{"compound": "YCuSi", "space_group": "No. 129", "system": "neutral vacancy on the copper sublattice, 24 atoms per supercell", "method": "HSE", "mean density of states in a window of roughly ±0.4 eV centred on EF [states/eV per atom]": 0.235}
{"compound": "TaMoS3Se", "space_group": "P3m1", "system": "As substituting for Se (next to 3 Ta), 1 in 6", "method": "HSE06+D3(BJ)", "mean density of states in a window of roughly ±0.4 eV centred on EF [states/eV per atom]": 0.293}
{"compound": "SrPt2Zn4", "space_group": "No. 136", "method": "r²SCAN", "mean density of states in a window of roughly ±0.4 eV centred on EF [states/eV per atom]": 0.271}
{"compound": "La6In2CO", "space_group": "No. 225", "system": "zinc incorporated on the indium sublattice, 1 of 8 replaced", "method": "DFT-LDA", "mean density of states in a window of roughly ±0.4 eV centred on EF [states/eV per atom]": 0.603}
{"compound": "Mn2CoGe", "space_group": "No. 216", "system": "magnesium incorporated on the germanium sublattice, 1 of 8 replaced", "method": "GGA-PBEsol", "remark": "doubtful", "mean density of states in a window of roughly ±0.4 eV centred on EF [states/eV per atom]": 0.759, "spin polarization near EF [%]": 57.56, "total spin moment ms of the cell [Bohr magnetons]": 22, "largest atomic spin magnetic moment [Bohr magnetons]": 2.652}
{"compound": "Pd2NiTe6", "space_group": "No. 162", "system": "neutral vacancy on the tellurium sublattice, 27 atoms per supercell", "method": "TM", "mean density of states in a window of roughly ±0.4 eV centred on EF [states/eV per atom]": 0.528}
{"compound": "BaNi2Cu3", "space_group": "No. 63", "system": "palladium incorporated on the nickel sublattice, 1 of 8 replaced", "method": "r2SCAN+rVV10", "mean density of states in a window of roughly ±0.4 eV centred on EF [states/eV per atom]": 0.667}
{"compound": "Mg4PdBi", "space_group": "No. 15", "system": "neutral bismuth on the magnesium site (4-fold site), 24 atoms per supercell", "method": "optB88-vdW", "mean density of states in a window of roughly ±0.4 eV centred on EF [states/eV per atom]": 0.323}